Computed values

According to DFT-r2SCAN, PuIr2Si2 (P4/nmm) has a ΔEf of -1.01 eV per atom. According to DFT-r2SCAN, MnNiAu (Imm2, #44) has a ΔEf of -0.17 eV per atom. According to DFT-r2SCAN, Co3Pt (Imm2) has a ΔEf of -0.04 eV per atom. According to DFT-r2SCAN, CmSb3O9 (Cmcm, #63) has a ΔEf of -1.93 eV per atom.